DFT results

Q: What does r2SCAN give for 4H-SiC (space group P6₃mc) in which Be replaces 6.25% of the C atoms (3.0×10²¹ cm⁻³) (neutral dopant in a periodic supercell, quasi-cubic site with 4 Si neighbors, undoped r2SCAN lattice parameters, 3m site symmetry, without SOC) (remark: not checked against measurements; another form is close in energy, and other methods may prefer it; the valence band edge is ill-defined)?
A: The calculated mean energy of the second-lowest majority-spin impurity band in the gap above the valence band edge is 0.86 eV, the calculated second-lowest majority-spin gap impurity band minimum relative to the VBM is 0.41 eV, the calculated top of the second-lowest in-gap impurity band (majority spin) vs. VBM is 2.05 eV, the electron occupancy of the next-to-lowest majority-spin impurity band in the gap is 81 %, the percentage of the second-lowest majority-spin gap impurity band residing on the Be atom is 29 % and the projection of the second-lowest majority-spin in-gap impurity band onto the atoms adjacent to Be is 31 %.